When amorphous In-Ga-Zn oxide (In:Ga:Zn = 2:3:1) (defect-free, quenched sample 5) is calculated with HSE06 ΔSCF on r2SCAN geometries (remark: such values missed their lab check; a learned potential made the glass), the change in the average core-level separation E_b(O 1s) − E_b(In 3d) compared with the In₂O₃ crystal is 0.25 eV, the avg. O 1s − Ga 2p BE separation shift (sample minus β-Ga₂O₃ crystal) is -0.26 eV and the change in the average core-level separation E_b(O 1s) − E_b(Zn 2p) compared with the ZnO crystal is -0.27 eV.